Computed values

DFT-r2SCAN gives the (100) facet of zircon-type hafnium silicate (remark: on (100), O next to Hf, H to O) a barrier to splitting adsorbed H2O in the try's functional of 0.34 eV and a transition-state energy for splitting H2O in the try's functional of -0.77 eV.